optB88-vdW//r2SCAN+rVV10 predicts that (cyclopentadienyl)tris(dimethylamido)hafnium adsorbed on a full inhibitor layer of butyltrihydroxysilane (bound by Si(nBu)(OH)3 → SiC4H11O3* + ½ H2; 5.1 per nm²) on bare ruthenium(0001) (cell footprint 1.57 nm²) (remark: not checked against measurements) has an adsorption energy for molecular (undissociated) adsorption, negative if favourable of -0.95 eV.